DFT results

Task: estimate the r²SCAN result for SrAu3Ga (P6_3/mmc, #194).
Answer: reflectance at 450 nm 64 %, reflectance at 550 nm 61 %, reflectance at 633 nm 58 % and reflectance at 650 nm 61 %

Task: estimate the r²SCAN result for Sc2WC3 (Pbam).
Answer: reflectance at 450 nm 39 %, reflectance at 550 nm 40 %, reflectance at 633 nm 47 % and reflectance at 650 nm 47 %

Q: What does r²SCAN give for Hf2W3Si4 (P2_1/c, #14)?
A: The reflectance at 450 nm is 45 %, the reflectance at 550 nm is 51 %, the reflectance at 633 nm is 55 % and the reflectance at 650 nm is 55 %.

Q: What does r²SCAN give for ZrTa2Pd9 (I4/mmm, #139)?
A: The reflectance at 450 nm is 55 %, the reflectance at 550 nm is 52 %, the reflectance at 633 nm is 51 % and the reflectance at 650 nm is 51 %.

Task: estimate the r²SCAN result for LaRhIrGa2 (P4/nmm, #129).
Answer: reflectance at 450 nm 54 %, reflectance at 550 nm 55 %, reflectance at 633 nm 51 % and reflectance at 650 nm 51 %

Task: estimate the r2SCAN+rVV10 result for CsK2Ag2Cl7 (I4/mmm, #139).
Answer: reflectance at 450 nm 2 %, reflectance at 550 nm 4 %, reflectance at 633 nm 21 % and reflectance at 650 nm 29 %

Task: estimate the r2SCAN+rVV10 result for La2MgN (R3m, #160).
Answer: reflectance at 450 nm 40 %, reflectance at 550 nm 55 %, reflectance at 633 nm 58 % and reflectance at 650 nm 60 %

Q: What does r²SCAN give for V2Ga5 (P4/mbm, #127)?
A: The reflectance at 450 nm is 52 %, the reflectance at 550 nm is 56 %, the reflectance at 633 nm is 58 % and the reflectance at 650 nm is 59 %.

Task: estimate the r²SCAN result for MgCuP (P-62m, #189).
Answer: reflectance at 450 nm 52 %, reflectance at 550 nm 47 %, reflectance at 633 nm 43 % and reflectance at 650 nm 42 %

Task: estimate the r²SCAN result for Ag4SbSe (P4/mmm, #123).
Answer: reflectance at 450 nm 33 %, reflectance at 550 nm 35 %, reflectance at 633 nm 40 % and reflectance at 650 nm 41 %

Q: What does r²SCAN give for SrPd3Cu2 (P6/mmm)?
A: The reflectance at 450 nm is 58 %, the reflectance at 550 nm is 58 %, the reflectance at 633 nm is 60 % and the reflectance at 650 nm is 60 %.

Q: What does r²SCAN give for Ni2ZnP2 (C2/m, #12)?
A: The reflectance at 450 nm is 47 %, the reflectance at 550 nm is 48 %, the reflectance at 633 nm is 50 % and the reflectance at 650 nm is 50 %.

Task: estimate the r²SCAN result for La2Pd4Si3P (P4mm, #99).
Answer: reflectance at 450 nm 41 %, reflectance at 550 nm 43 %, reflectance at 633 nm 45 % and reflectance at 650 nm 46 %

Q: What does r²SCAN give for Ag2Ga10Sn (Fmmm, #69)?
A: The reflectance at 450 nm is 86 %, the reflectance at 550 nm is 87 %, the reflectance at 633 nm is 86 % and the reflectance at 650 nm is 86 %.

Task: estimate the r²SCAN result for Hf2Ru5GaB2 (P4/mbm, #127).
Answer: reflectance at 450 nm 47 %, reflectance at 550 nm 44 %, reflectance at 633 nm 44 % and reflectance at 650 nm 44 %

Task: estimate the r2SCAN+rVV10 result for PdTi2Se6 (C2/m).
Answer: reflectance at 450 nm 39 %, reflectance at 550 nm 38 %, reflectance at 633 nm 38 % and reflectance at 650 nm 38 %

Q: What does r²SCAN give for HfNiPdIn (F-43m, #216)?
A: The reflectance at 450 nm is 39 %, the reflectance at 550 nm is 42 %, the reflectance at 633 nm is 47 % and the reflectance at 650 nm is 46 %.

Q: What does r²SCAN give for Ta4MoAs4 (I4/m, #87)?
A: The reflectance at 450 nm is 44 %, the reflectance at 550 nm is 50 %, the reflectance at 633 nm is 50 % and the reflectance at 650 nm is 51 %.

Q: What does r²SCAN give for MnNi3 (C2/m, #12)?
A: The reflectance at 450 nm is 54 %, the reflectance at 550 nm is 58 %, the reflectance at 633 nm is 60 % and the reflectance at 650 nm is 61 %.

Task: estimate the r²SCAN result for FeRhPt (Cmcm, #63).
Answer: reflectance at 450 nm 68 %, reflectance at 550 nm 67 %, reflectance at 633 nm 68 % and reflectance at 650 nm 68 %

Q: What does r²SCAN give for hexagonal TmH3 (P-3c1, #165)?
A: The reflectance at 450 nm is 28 %, the reflectance at 550 nm is 26 %, the reflectance at 633 nm is 24 % and the reflectance at 650 nm is 24 %.

Task: estimate the r²SCAN result for TaAu3 (P-6m2, #187).
Answer: reflectance at 450 nm 54 %, reflectance at 550 nm 67 %, reflectance at 633 nm 70 % and reflectance at 650 nm 70 %

Task: estimate the r²SCAN result for Sc3Cu4Ge4 (Immm).
Answer: reflectance at 450 nm 50 %, reflectance at 550 nm 51 %, reflectance at 633 nm 51 % and reflectance at 650 nm 51 %

Task: estimate the r²SCAN result for Tb9Sb5O5 (P4/n, #85).
Answer: reflectance at 450 nm 37 %, reflectance at 550 nm 35 %, reflectance at 633 nm 32 % and reflectance at 650 nm 31 %

Q: What does r²SCAN give for Y2Ru5GeSi2 (P4/mbm)?
A: The reflectance at 450 nm is 46 %, the reflectance at 550 nm is 44 %, the reflectance at 633 nm is 45 % and the reflectance at 650 nm is 45 %.

Q: What does r²SCAN give for Ca3Ga2Si2 (Immm, #71)?
A: The reflectance at 450 nm is 44 %, the reflectance at 550 nm is 42 %, the reflectance at 633 nm is 40 % and the reflectance at 650 nm is 39 %.

Task: estimate the r²SCAN result for Ca12MgCu6 (Im-3).
Answer: reflectance at 450 nm 56 %, reflectance at 550 nm 72 %, reflectance at 633 nm 71 % and reflectance at 650 nm 71 %

Q: What does r²SCAN give for HfZrCu2Si4 (P4mm, #99)?
A: The reflectance at 450 nm is 50 %, the reflectance at 550 nm is 51 %, the reflectance at 633 nm is 55 % and the reflectance at 650 nm is 56 %.

Q: What does r²SCAN give for Ca2LaMg2In2 (R-3m, #166)?
A: The reflectance at 450 nm is 49 %, the reflectance at 550 nm is 53 %, the reflectance at 633 nm is 52 % and the reflectance at 650 nm is 51 %.

Task: estimate the r²SCAN result for CaMg4Au2 (P4_2/mnm, #136).
Answer: reflectance at 450 nm 76 %, reflectance at 550 nm 78 %, reflectance at 633 nm 78 % and reflectance at 650 nm 79 %

Q: What does r²SCAN give for BaNi4Ga6 (P-6m2, #187)?
A: The reflectance at 450 nm is 44 %, the reflectance at 550 nm is 57 %, the reflectance at 633 nm is 66 % and the reflectance at 650 nm is 67 %.

Q: What does r²SCAN give for Nb9Mo7 (Pm-3m, #221)?
A: The reflectance at 450 nm is 58 %, the reflectance at 550 nm is 56 %, the reflectance at 633 nm is 57 % and the reflectance at 650 nm is 58 %.